Computed values

Compound  Method  Remark  ΔE‡ from the separately adsorbed reactants [eV]
H2O* + O* → 2 OH* on the Mo(111) surface  optB88-vdW//rev-vdW-DF2  the same calculation in rev-vdW-DF2 missed its lab check; a lower minimum lies just before the saddle; the top lies below the separated reactants or products  -0.27
Al(CH3)3Cl(a) + RuCl3(a) → Al(CH3)2Cl(a) + Ru(CH3)Cl3(a) on a Ru(0001) surface  RPBE//rev-vdW-DF2  a bond is so stretched that an adsorbate may be little more than its pieces; the barrier may be far too high, as the path may not begin at the reactant's lowest pose; the path may not begin at the reactant's pose; only an estimate, as no saddle converged  1.34
IrF6* + B* -> IrF5* + BF* on Ir (111)  RPBE//rev-vdW-DF2  the saddle is only one stage's, and another may be higher; DFT didn't follow the whole path  0.29
the reaction NH* + O* → OH* + N* on Rh(211)  r2SCAN+rVV10//rev-vdW-DF2  the same calculation in rev-vdW-DF2 missed its lab check; the slab's lower magnetic state isn't used  0.45